compound  theory  density [g/cm³]  E_compound − E_competing phases [meV per atom]  experiment
descloizite (PbZnVO₄(OH))  r2SCAN+U  6.21  -34  density 6.2 g/cm³ (descloizite, from specific gravity)